Calculated properties

monoclinic HfO2 (P2_1/c), substitutional tantalum on the hafnium site paired with substitutional barium on the hafnium site, charge -2, spin 1/2, about C1 symmetry, nucleus: Ta with 7 O at 1.94 to 2.35 Å, part of the defect and with the most spin / DD-PBE0 on HSE06 geometries / Voronoi spin population of the atom: 0.659 electrons
zinc-blende GeSi (F-43m), interstitial Pt, ordered model, neutral / DFT-HSE06 (remark: from a small supercell, whose images affect the defect strongly; rough, as an atom is too loosely held to be harmonic) / Pt–Si bond-stretching stiffness for each of the 3 Si atoms closest to Pt: 5.6 eV/Å² / Pt–Ge bond-stretching stiffness for each of the 3 Ge atoms closest to Pt: 5.5 eV/Å²
CH3CCHC* → CH2CCHC* + H* on Al/Cu-terminated θ-CuAl2(101) / rev-vdW-DF2 / d(C–H) at the transition state for the bond being cleaved: 1.69 Å / ν‡ (magnitude of the imaginary frequency, fixed slab): 1049 cm⁻¹ / net Bader charge of the adsorbate at the transition state: -2.88 e / zero-point energy contribution to the forward activation barrier: -0.17 eV
beta-Ga2O3 (C2/m), Te on O's site, charge +2, on the O site with 3 Ga at 1.84 to 1.94 Å, atom: Te with 1 O at 2.04 Å and 4 Ga at 2.53 to 3.11 Å, part of the defect / DFT-r2SCAN / ground-state Bader charge of Te: 0.25 e
O vacancy close to the Ge(111)/GeO2 interface, 0.6 Å into the amorphous GeO2 from interface 1, at a site bonded to 2 Ge / DFT-HSE06 (remark: one site in one model; one charge is only metastable; not converged with the cell's size; this method missed its lab check) / thermodynamic transition level ε(+2/+1) relative to the Ge valence band maximum: -0.36 eV / E_CBM(Ge) − ε(+2/+1): 1.02 eV / thermodynamic charge-state transition energy (+2/+1) measured from the valence band top of amorphous GeO2: 2.96 eV / energy from the +2/+1 transition level up to the amorphous GeO2 CBM: 2.23 eV / thermodynamic transition level ε(+2/0) relative to the Ge valence band maximum: -0.82 eV / E_CBM(Ge) − ε(+2/0): 1.49 eV
rearranged form of fluorinated wurtzite ZnO(10-10), with F, recoil ejection of O from the surface, kick along the outward normal to the O atom, which has 3 O-Zn bonds to the surface and lies 1.73 Å below the highest atom, 1.34 nm² cell at 0 K, one trajectory after a recoil of 7.284 eV / r2SCAN molecular dynamics / F_restoring on O at t = 5.88 fs: 3.52 eV/Å / F_restoring on O at t = 12.64 fs: 4.90 eV/Å / F_restoring on O at t = 20.09 fs: 3.48 eV/Å / F_restoring on O at t = 32.65 fs: 1.20 eV/Å / F_restoring on O at t = 49 fs: 0.65 eV/Å / F_restoring on O at t = 70 fs: 0.24 eV/Å
4H-SiC, silicon vacancy paired with substitutional aluminum on the silicon site, on the hexagonal site of Si and the quasi-cubic site of Si, net spin 1 μB at charge 0 and 2 μB at charge -1, in a metastable form at charge 0 / DFT-r2SCAN (remark: the same atoms are lower as another defect; may be a broken-symmetry spin state; the spin is unsure; the pair isn't bound at some charges; such barriers missed their lab check, and real ones can be far lower) / classical hole trapping barrier from configuration-coordinate potential energy curves, defect charge -1 before capture: 0.06 eV / Marcus activation energy for hole capture by the defect in charge state -1: 0.03 eV
α-cristobalite SiO2(101) with 4.9 single silanols per nm², C atom (in C5H5Ni; bonded to H, 2 C and Ni; one of 5 alike) of the adsorbed product of the step O-H* + NiCp2 → O-Ni(C5H5)* + CpH, coverage 0.61 per nm² / PBEsol ΔSCF on r2SCAN+rVV10 geometries (remark: its lab check passed, but had no case like this; the product may have lower forms) / C 1s BE (vs. E_vac of the adsorbate-free surface, one-point calibration to experiment): 290.74 eV
Si(100)-(2×1), with one H on each dimer atom, Cl atom (in Cl4HMo; bonded to Mo; 2.3 Å above the adsorbate-free surface's top heavy atom; one of 3 alike) of reacted MoOCl4 (split into Cl4Mo (on H) and O (on Si)), coverage 0.85 per nm² / PBEsol ΔSCF on r2SCAN+rVV10 geometries (remark: its lab check passed, but had no case like this; other products may be lower) / Cl 2p3/2 BE (vs. E_vac of the adsorbate-free surface, one-point calibration to experiment): 203.74 eV
Ru (P6_3/mmc), tungsten impurity atom on the (0001) facet, unreconstructed, with the B step (close-packed, with a triangular microfacet), on the vicinal (01-19) surface with terraces 10.5 Å wide on average, between A and B steps in turn, one W per 8.1 Å of step, with W as an adatom on the terrace, in an fcc hollow / DFT-PBEsol (remark: not checked against measurements; on a coarse k-mesh) / E − E(adatom at its most stable terrace site): 0.46 eV
zinc-blende GaP (F-43m), O on P's site next to a vacancy of Ga, charge -1, spin 1/2, about C1 symmetry, nucleus: P with 3 Ga at 2.33 to 2.37 Å, with the most spin / PBEsol on HSE06 geometries (remark: the isotropic part lacks core polarization; in a test radical the isotropic part was over 25% off the all-electron value) / isotropic component of the phosphorus-31 hyperfine tensor: 403 MHz / b(³¹P) (A∥ = a + 2b): 101 MHz
surface-hydroxylated (0001) α-Al2O3 (areal density of bridging OH = 15.3 nm⁻²), C atom (in a molecule with no bond to the surface; bonded to 3 H and N; one of 10 alike) of intact adsorbed Ta(NMe2)5, coverage 0.73 per nm² / HSE06 ΔSCF on r2SCAN+rVV10 geometries (remark: not checked against measurements) / core-level C 1s binding-energy shift relative to C bonded to 3 H and N in gaseous Ta(NMe2)5: -0.80 eV
interstitial C near the interface of SiO2 on 4H-SiC(11-20), 4.6 Å into the amorphous SiO2 from interface 2, bonded to 1 O + 1 Si at charge +2, bonded to 1 O + 2 Si at charge -2, Fermi level at the VBM of 4H-SiC, against graphite / DFT-HSE06 (remark: one site in one model; not converged with the cell's size; not checked against measurements) / formation energy (q = -1): 7.27 eV / formation energy (q = -2): 10.92 eV
the aqueous reaction SiF3(NHBH2) + HF → BH2(NH2) + SiF4, undissociated molecules at 1 mol/L in pure water, no explicit solvent / LC-ωPBE-D3(BJ)/SMD//B3LYP-D4 (remark: checked against only a few measurements; the continuum hydrates HF too weakly) / change in Gibbs energy on reaction at 25 °C: -62.8 kJ/mol
a-InGaZnO (In:Ga:Zn = 1:3:6), Zn atom (bonded to 4 O; 2.42 Å from the defect) at interstitial H (charge -1; as a hydroxyl; nearest metals Zn at 2.3 Å, Zn at 2.4 Å, Ga at 2.6 Å, Zn at 2.6 Å and In at 3.0 Å) / DFT-r2SCAN (remark: such values missed their lab check; a learned potential made the glass; metals trap two of the electrons, and in HSE06 such forms are almost never as stable as charge +1; includes a lasting rearrangement of the glass) / ⁶⁷Zn quadrupolar coupling constant C_Q: -15.0 MHz / electric-field-gradient (EFG) asymmetry η: 0.44
HF-induced splitting of SiF3-NHCH3 (SiCN model cluster) at its Si–N bond under aqueous conditions, 3 further explicit waters, etchant at 1 mol/L, associative path / DLPNO-CCSD(T)/CBS//B3LYP-D4 plus ωB97M-V/SMD solvation (remark: this method missed its lab check; ωB97M-V's Si-N barriers are far below those from measured etch rates) / Gibbs energy of activation at 25 °C taken as the largest increase from the reactants or any preceding minimum: 83.7 kJ/mol / log₁₀(k_TST/s⁻¹) per bond (25 °C, [etchant] = 1 M): -1.9
H2O2* → OOH* + H* on Rh(111) with 2.5 Me-amd per nm², 1.57 nm² cell, Me-amd: N,N'-dimethylacetamidinate / rev-vdW-DF2 (remark: this method missed its lab check on clean surfaces' barriers; a reactant or product has no intact minimum) / reaction barrier measured from the adsorbed reactant: 0.49 eV
antipolar orthorhombic (Pbca) Hf0.5Zr0.5O2 with Lu on 6.25% of the cation sites and compensating vacancies on 1.56% of the O sites, clamped to the polar phase's (111) plane at +2% biaxial strain, in its own lowest orientation, one quasi-random Hf15Zr15Lu2O63 cell / DFT-r2SCAN (remark: not checked against measurements) / computed VBM–CBM gap (counting any defect levels): 4.15 eV
P21/c HfO2 with 6.25% of the cations replaced by Mg and 6.25% by W, stress-free, one quasi-random Hf28Mg2W2O64 cell / DFT (LDA) / direction-averaged clamped-strain static permittivity: 18.5 / lowest principal static dielectric constant at constant strain: 15.0 / second-largest principal static permittivity at constant strain: 19.3 / maximum principal static dielectric constant, strain-clamped: 21.0
adsorbed CH3Br on Si-terminated Mo5Si3(110) / rev-vdW-DF2 (remark: this method missed its lab check) / Ead (negative = bound): -0.61 eV / E_form (ref. CH4(g), HBr(g), H2(g)): 0.15 eV
aqueous H2O2/HF oxidation of the edge Si(OH)F-Si bond on an H-terminated Si10 cage representing Si(100), 3 further explicit waters, etchant at 1 mol/L, its parts already together, multistep oxidation / ωB97M-V/SMD//B3LYP-D4 (remark: this method missed its lab check) / ΔG‡ component at 25 °C from the electronic energy in vacuum: -2.3 kJ/mol / ΔΔG‡_solv (continuum model, 25 °C): 9.8 kJ/mol / ZPE correction to the activation free energy at 25 °C: -1.0 kJ/mol / thermal enthalpy part of the Gibbs energy barrier at 25 °C: -1.3 kJ/mol / −TΔS contribution to ΔG‡ at 25 °C: 58.1 kJ/mol
ZrO2 (zirconium oxide) (P2_1/c), baddeleyite structure, axes a < b < c, β = 99°, in shear on (110) along [00-1], other stresses relaxed / DFT-r2SCAN / elastic strain energy per atom at a shear strain of 11.4%: 34.9 meV/atom / elastic strain energy per atom at a shear strain of 11.8%: 37.1 meV/atom / elastic strain energy per atom at a shear strain of 12.2%: 39.1 meV/atom
interstitial oxygen in amorphous indium zinc oxide (In:Zn = 2:1), at a site where it rests at charge 0 as a peroxide ion, with O bonded to Zn at 2.02 Å, In at 2.31 Å, and O bonded to In at 2.12 Å, Zn at 2.15 Å, Zn at 2.16 Å, Fermi level at the conduction band minimum, against ½O2 / DD-PBE0 (remark: a learned potential made the glass; not checked against measurements, and a related check on crystals missed; one site in one model; includes a lasting rearrangement of the glass) / defect formation energy, q = -2: -0.70 eV
CH2CHCH2(ads) → CH2CHCH(ads) + H(ads) on RhSi(011) (MnP structure, b < a < c), Si termination, Si precoverage 10.1 nm⁻², 1.58 nm² cell / rev-vdW-DF2 (remark: not checked against measurements; the surface itself rearranges; an adsorbed state may be short-lived; the search may have missed a lower arrangement of the layer) / surface reaction energy ΔE, each adsorbate in its own cell: -0.33 eV
lone iron adatom on a hexagonal BN monolayer / rev-vdW-DF2 (remark: the same calculation in r2SCAN+rVV10 missed its lab check on barriers; a closer site of lower spin may have been missed) / Ed (hopping, easiest direction): 0.030 eV
bixbyite In2O3 (Ia-3), nitrogen in an interstitial position, net spin 1 μB at charge +4 and 0 μB at charge +3, in a metastable form at charge +3 / DFT-r2SCAN (remark: the same atoms are lower as another defect; one charge would lose its carrier to a band; from an extrapolated curve; such values missed their lab check) / relaxation energy in charge state +4, from the equilibrium geometry of charge state +3: 1.26 eV / HR factor, q = +4, starting at the q = +3 geometry: 38
In-Ga-O in the amorphous phase (In:Ga at. ratio 2:1), Ga atom (bonded to 4 O; 2.82 Å from the defect) at interstitial H (charge +1; as a hydroxyl; nearest metals In at 2.5 Å, Ga at 2.6 Å, In at 2.6 Å, Ga at 2.8 Å and In at 2.8 Å) / DFT-r2SCAN (remark: such values missed their lab check; a learned potential made the glass) / ⁷¹Ga quadrupolar coupling constant C_Q: 14.0 MHz / electric-field-gradient (EFG) asymmetry η: 0.62
pristine Ir(111), ordered monolayer of the thiol C6H6S (R-SH → RS* + ½ H2, R = phenyl), 4.49 molecules per nm², 2 per cell / rev-vdW-DF2 (remark: not checked against measurements) / surface work function prior to functionalisation: 5.79 eV
CuCl(110) surface, reaction Cu* + Cl* + CH4(g) → Cu(CH3)* + HCl(g) at a top Cu atom (originally bonded to 3 Cl), 1.60 nm² cell / ωB97M-V//r2SCAN+rVV10 (remark: not checked against measurements; the whole slab distorted, so it may not be the real surface) / energy of reaction for ligand uptake: 1.85 eV
5-fold site on the GaF3(01-12) surface, ligand transfer F* + AlH(CH3)2 → H* + AlF(CH3)2, which hands H to a top Ga atom (originally bonded to 5 F), 2.01 nm² cell / ωB97M-V//r2SCAN+rVV10 (remark: not checked against measurements) / binding energy of the reactant on the surface before reaction (negative if bound): -2.75 eV / ΔE_rxn (separated reactants → separated products): -0.59 eV / E(adsorbed products) − E(separated reactants): -3.21 eV / product desorption energy: 2.62 eV
Ga-Zn-O in the amorphous phase (Ga:Zn at. ratio 1:1), Ga atom (bonded to 4 O; 3.77 Å from the defect) at interstitial H (charge +1; as a hydroxyl; nearest metals Zn at 2.3 Å, Zn at 2.4 Å, Zn at 2.4 Å, Zn at 2.6 Å and Ga at 3.6 Å) / DFT-r2SCAN (remark: not checked against measurements; a learned potential made the glass; without the cell's charged background, about 0.2 eV higher per unit of positive charge; with the core hole its sign may differ) / ΔEB(Ga 1s, initial state) with respect to the pristine-film Ga average: 0.06 eV / initial-state contribution to the Ga 1s binding energy shift, referenced to the same atom with no defect present: 0.11 eV
reconstructed amorphous Si3N4 with NH2 and NH, plus 5.2 HF per nm², recoil ejection of SiF(NH2)2 from the surface, kick along the outward normal to the group SiF(NH2)2 as a whole, which has 1 Si-N bond to the surface and whose Si lies 1.87 Å below the highest atom, 1.16 nm² cell at 0 K / r2SCAN+rVV10 on r2SCAN geometries (remark: not checked against measurements; a learned potential made the glass) / energy required to fully detach neutral SiF(NH2)2 without re-optimisation of either fragment: 5.81 eV